Calculated properties

Q: What does transition-state theory on r²SCAN+rVV10 give for the reaction [C4H9O3P]H* + HfCl4 → [C4H9O3P]HfCl3* + HCl at a full inhibitor layer of butylphosphonic acid (bound by BuPO3H2 + OH* → PC4H10O3* + H2O; 0.7 per nm²) on methylated a-SiO2 representing SiOCH, with surface densities of 2.8 nm⁻² for Si-CH3 and 1.4 nm⁻² for OH (in-plane cell area 1.45 nm², pressure of the gas 10 Pa) (remark: not checked against measurements; a chelated product may be lower; no saddle was found; one patch of a glass that a learned potential made; the products lie above the transition state; the slab may have a lower form; with estimated vibrations)?
A: The log10(net TOF / s⁻¹) at 150 °C, without competing reactions is 0.2, the log10(net TOF / s⁻¹) at 250 °C, without competing reactions is 3.2 and the log10(net TOF / s⁻¹) at 350 °C, without competing reactions is 4.0.